At the DFT-r2SCAN level, tetragonal Mo2NiB2 shows a formation energy from the elements of -0.44 eV atom⁻¹.
According to DFT-r2SCAN, hexagonal Mn3Ga has a formation energy from the elements of -0.15 eV atom⁻¹.
At the DFT-r2SCAN level, NbCoPd2 (I4/mmm) shows a formation energy from the elements of -0.23 eV atom⁻¹.
According to DFT-PBE, BaCaTiO4 (C2/m) has a formation energy from the elements of -2.98 eV atom⁻¹.
According to DFT-r2SCAN, Na3CeBiO5 (C2/m) has a formation energy from the elements of -2.17 eV atom⁻¹.
According to DFT-HSE06, MnCrO4 (P21/c) has a formation energy from the elements of -1.75 eV atom⁻¹.
At the DFT-PBE level, CuS2 (P-421m) shows a formation energy from the elements of -0.09 eV atom⁻¹.
At the DFT-r2SCAN level, Cs2NaFe3As4 (Ibam) shows a formation energy from the elements of -0.11 eV atom⁻¹.
According to r2SCAN+rVV10, TlPb2ScS4 (R-3m) has a formation energy from the elements of -1.08 eV atom⁻¹.
According to r2SCAN+rVV10, Cs2AuBrCl6 (C2/m) has a formation energy from the elements of -1.26 eV atom⁻¹.
According to r2SCAN+rVV10, IrTeI (P21/c) has a formation energy from the elements of -0.13 eV atom⁻¹.
At the r2SCAN+rVV10 level, Hg3AlO2F6 (R-3m) shows a formation energy from the elements of -2.00 eV atom⁻¹.
At the DFT-r2SCAN level, Cs2CeBr6 (Fm-3m) shows a formation energy from the elements of -2.00 eV atom⁻¹.
According to r2SCAN+U, LiMoP2O7 (C2) has a formation energy from the elements of -2.45 eV atom⁻¹.
At the DFT-r2SCAN level, KZnN (P-6m2) shows a formation energy from the elements of -0.03 eV atom⁻¹.
At the DFT-PBE level, RbTlSe2 (I4/mcm) shows a formation energy from the elements of -0.65 eV atom⁻¹.